Simulation summary

[MACE-MPA-0 (machine-learned potential)] CsRbAgP (P21/m): formation energy = -0.30 eV per atom